HSE06 gives Os<sub>2</sub>SrO<sub>6</sub> [P-31m] a highest magnetic moment on any atom of 1.35 μ_B and a magnetic polarization J of 0.00 T.